At the DFT-r2SCAN level, an In atom (with a share of the trapped electrons; neighbours O at 2.14, 2.22, 2.23, 2.25 and 2.42 Å; nearest metal Ga at 2.64 Å; 2.36 Å from the defect) at an O vacancy holding one H (charge -1; as H on metal; the missing O was bonded to 3 In and 1 Ga; nearest metals Ga at 1.5 Å, In at 2.4 Å, In at 2.4 Å, In at 2.5 Å and Ga at 3.6 Å) in a-InGaO (In:Ga = 1:1) (remark: a learned potential made the glass; it may ionize in a larger cell; metals trap two of the electrons, and in HSE06 such forms are almost never as stable as charge +1) shows a Δn_s in the atomic sphere relative to the same atom without the defect of 0.12.